Relaxed structures from a DFT study of a recoiling S atom in WS2; 2H polytype, bonded to 3 W, 150-atom cell at 0 K, at r2SCAN+rVV10's lattice, 50° from pointing at a bonded neighbour, on a line that passes 0.8 Å from the W atom 3.9 Å ahead

They can include metastable forms, forms that only their symmetry keeps from distorting, and reference structures, such as a clean host or a free molecule. Many lattices were held, and may come from another functional. Learned potentials proposed many of the starting structures, and made any amorphous part.

A supercell after a recoil (100 S and 50 W atoms), relaxed in r2SCAN:
150
Lattice="6.3462 5.4959 -12.4532 1.5865 8.2439 12.4532 15.8654 0 0" pbc="T T T"
S 7.942 6.346 -10.919
S 14.299 6.347 -10.899
S 17.461 6.34 -10.885
S 20.628 6.341 -10.895
S 11.129 6.36 -10.93
W 7.955 4.5 -9.377
W 11.136 4.508 -9.4
W 9.536 7.256 -9.359
W 14.293 4.509 -9.346
W 17.461 4.509 -9.324
W 20.636 4.509 -9.337
W 12.703 7.259 -9.345
W 15.874 7.258 -9.326
W 19.047 7.255 -9.325
W 22.222 7.252 -9.345
S 9.577 3.56 -7.889
S 6.374 3.595 -7.797
S 12.695 3.593 -7.806
S 15.867 3.596 -7.769
S 19.053 3.597 -7.767
S 7.96 6.33 -7.814
S 11.114 6.322 -7.804
S 14.281 6.337 -7.778
S 17.461 6.341 -7.763
S 20.644 6.338 -7.773
S 8.574 4.27 -5.36
S 6.972 5.38 -4.893
S 14.241 10.042 -4.657
S 14.257 4.545 -4.628
S 4.512 4.609 -4.58
S 11.191 4.552 -4.649
S 17.374 4.556 -4.606
S 9.416 7.299 -4.603
S 12.651 7.299 -4.648
S 15.834 7.295 -4.633
S 19.048 7.308 -4.581
S 7.836 9.955 -4.601
S 11.043 10.035 -4.644
S 17.434 10.029 -4.631
S 20.615 9.958 -4.599
W 9.548 3.613 -3.181
W 12.685 3.62 -3.063
W 6.183 3.756 -3.116
W 11.061 6.369 -3.097
W 14.236 6.384 -3.075
W 9.464 9.121 -3.059
W 12.649 9.133 -3.094
W 15.824 9.133 -3.084
W 3.053 3.626 -3.019
W 15.81 3.626 -3.05
W 4.702 6.428 -2.954
W 17.398 6.387 -3.045
W 7.759 6.513 -3.015
W 6.274 9.055 -2.992
W 19.007 9.123 -3.035
S 7.898 4.58 -1.672
S 9.472 1.816 -1.572
S 6.317 1.865 -1.586
S 3.136 1.76 -1.506
S 12.656 1.778 -1.51
S 15.824 1.775 -1.505
S 11.054 4.537 -1.545
S 4.661 4.552 -1.471
S 14.232 4.558 -1.496
S 17.36 4.557 -1.471
S 9.484 7.298 -1.496
S 12.637 7.302 -1.533
S 15.802 7.315 -1.508
S 7.874 10.035 -1.49
S 11.074 10.054 -1.53
S 14.234 10.065 -1.542
S 17.393 10.065 -1.515
S 20.593 10.05 -1.471
S 6.266 7.303 -1.375
S 18.96 7.3 -1.446
S 9.51 9.071 1.53
S 12.722 9.063 1.523
S 7.932 11.833 1.541
S 11.124 11.829 1.494
S 14.319 11.829 1.522
S 3.181 3.606 1.558
S 6.357 3.604 1.561
S 9.525 3.593 1.568
S 12.699 3.589 1.569
S 15.872 3.594 1.563
S 4.76 6.344 1.575
S 7.93 6.334 1.564
S 11.11 6.327 1.557
S 14.293 6.328 1.564
S 17.459 6.34 1.574
S 6.343 9.086 1.567
S 15.888 9.077 1.558
S 19.047 9.086 1.575
S 17.473 11.833 1.561
S 20.629 11.834 1.568
W 4.766 4.509 3.127
W 7.938 4.509 3.129
W 11.111 4.506 3.127
W 14.286 4.502 3.129
W 17.458 4.505 3.128
W 12.701 7.249 3.109
W 6.351 7.257 3.129
W 9.523 7.254 3.111
W 15.871 7.253 3.128
W 19.042 7.257 3.137
W 7.942 10.004 3.106
W 11.123 9.984 3.053
W 14.291 10.001 3.094
W 17.459 10.005 3.127
W 20.631 10.006 3.132
S 12.697 9.091 4.647
S 3.18 3.577 4.678
S 6.35 3.585 4.683
S 9.525 3.593 4.69
S 12.698 3.59 4.69
S 15.874 3.576 4.685
S 4.766 6.338 4.692
S 7.942 6.345 4.685
S 11.111 6.346 4.676
S 14.279 6.338 4.685
S 17.453 6.334 4.693
S 6.363 9.095 4.683
S 9.543 9.098 4.653
S 15.861 9.093 4.678
S 19.042 9.092 4.694
S 3.119 7.279 7.805
S 6.302 7.313 7.789
S 9.484 7.298 7.777
S 12.675 7.265 7.805
S 15.828 7.272 7.811
S 11.129 9.974 7.768
S 14.267 10.031 7.815
S 17.411 10.041 7.826
S 4.695 10.061 7.822
S 7.879 10.139 7.788
W 7.893 6.393 9.34
W 6.309 9.152 9.346
W 9.489 9.159 9.307
W 1.537 6.352 9.371
W 4.72 6.381 9.355
W 11.067 6.383 9.358
W 14.249 6.355 9.377
W 3.128 9.112 9.377
W 12.672 9.105 9.364
W 15.832 9.108 9.379
S 3.132 7.273 10.924
S 6.318 7.313 10.9
S 9.472 7.336 10.889
S 12.653 7.285 10.925
S 15.83 7.276 10.932
